crystal & method & remark & solute segregation energy from the preferred site in bulk aluminum (negative for binding) [eV] \\
\hline
Ni diffusion along the Σ5 (210)[001] symmetric tilt grain boundary in fcc Al & r²SCAN & this method missed its lab check & -0.97 \\